DFT results

Compound, Space group, System, Functional, Remark, Result
MnPd₄Al₅, "P4/mmm, tetragonal", "(110) face, 4.3 Å thick film", r²SCAN, -, surface energy 1.35 J/m²
ordered AlP₀.₅As₀.₅, "P4̄m2, tetragonal", "Ge_{As} center, substitution level 1/8", PBEsol, doubtful, total magnetization of the cell 0.330 μB; largest on-site spin moment 0.078 μB
Sr₆Zn₅Al, "Cmmm, orthorhombic", "(100) face, 8.1 Å thick film", r²SCAN, -, work function φ 2.82 eV
Mn₇Fe₉, "Pm3̄m, cubic", "Re_{Mn} center (site 3 of 3), substitution level 1/14", PBEsol, -, density of states N(E) averaged over approximately E_F ± 0.4 eV 1.221 states/eV per atom; spin polarization near E_F 52.05 %; total magnetization of the cell 50.75 μB; largest on-site spin moment 2.262 μB